Computed values

We ran DFT-r2SCAN on MnBPb (P2₁/m) and found that its mean distance from the Pb site to its first shell of neighbours is 3.060 Å.